First-principles data

Within DFT-HSE06, cubic TlPbF3 [Pm-3m] is found to have a density of states effective mass of holes calculated with the HSE06 hybrid functional of 0.33 m_e, an electron density-of-states effective mass (HSE06) of 1.81 m_e, a HSE06 hole complexity factor of 1.0, a hole mass mh along the lowest-mass direction with the HSE06 hybrid functional of 0.33 m_e, a mh* in the heaviest direction (HSE06) of 0.33 m_e and an assured p-type complexity factor at the HSE06 level of 1.0.